DFT results

Task: estimate the LC-ωPBE result for In2Sc3N5 (C2/m) (on the lattice of Y2Sc3N5).
Answer: computed band gap 7.11 eV

Q: What does TM give for Pb3HgTe4 (Pm)?
A: The hole mass (harmonic mean over directions) is 0.349 m_e.

Task: estimate the r²SCAN result for GaAlAs2 (Cm).
Answer: static permittivity 11.5

Task: estimate the r²SCAN result for SrGe3Si (I4mm).
Answer: density 5.115 g/cm³, mean distance to the nearest neighbour 2.709 Å, lattice constant a 4.873 Å and mean distance from the Ge site to its first shell of neighbours 2.639 Å

Q: What does EV93 give for barium pyroarsenate (Imma)?
A: The mean electron mass is 0.34 electron masses.

Task: estimate the r²SCAN result for In3PAs2 (Cmc21).
Answer: mean electron mass 0.03 electron masses

Q: What does r²SCAN give for CoAlSi (P21/m) (under 3 GPa)?
A: The volume is 13.1 Å³ per atom.

Q: What does HSE12 give for Mg2ScPt3 (P4/mmm) (remark: without LO-TO splitting)?
A: The top optical phonon is 353 cm⁻¹.

Task: estimate the HISS result for B19 TiPd.
Answer: computed band gap 0.00 eV

Task: estimate the LDA result for Nb2MoRu (Fm-3m).
Answer: volume 15.5 Å³ per atom

Q: What does SG4 give for Pd4PtAg4 (I4/mmm)?
A: The volume is 15.4 Å³ per atom.

Task: estimate the r²SCAN result for HfZr2 (P6/mmm).
Answer: energy of formation -0.04 eV per atom

Q: What does r2SCAN+D3(BJ) give for KNaLi2Se2 (P4mm)?
A: The computed smallest direct gap is 2.854 eV.

Q: What does LDA give for ZrTiTe4 (P2/m) (remark: doubtful)?
A: The density of states within about 0.2 eV of the Fermi level is 0.346 states/eV per atom.

Q: What does HSE06+D3(BJ) give for TiSnPtS6 (P3m1)?
A: The computed band gap is 0.76 eV.

In experiments on ZnIn2Te4 (phase not stated), the smallest direct gap is 1.87 eV (300 K, unpolarized reflection).
Task: estimate the HSEsol result for zinc indium telluride (R3m).
Answer: computed smallest direct gap 0.741 eV